Co2PtPdSi2 (P-4m2) by PET-OMat-S (machine-learned potential) → B0 178 GPa
Ca3SeO6 (R-3) by r2SCAN meta-GGA → B0 126 GPa